Calculated properties

formula	system	theory	remark	net growth per cycle (GPC) of Mo at 100 °C [atoms/nm²]	net growth per cycle (GPC) of Mo at 200 °C [atoms/nm²]	net growth per cycle (GPC) of Mo at 300 °C [atoms/nm²]	net growth per cycle (GPC) of Mo at 400 °C [atoms/nm²]
thermal ALD of Mo on Mo(110) from Mo(CH2CHCH2)Cp(CO)2, then CH3CH2I, then H2	doses: 10 Pa for 2 s then 100 Pa for 10 s then 100 Pa for 10 s, with 5 s purges	a mean-field microkinetic model on optB88-vdW//rev-vdW-DF2 (worse than guessing on published processes)	this model missed its lab check; the precursor already loosens a ligand as it lands; the model has no sink for the precursor's carbon, so any that stays limits growth; no growth of Mo, with solid C favoured; that may be false, as this functional puts deposition too far uphill	0.00	0.00	0.00	0.00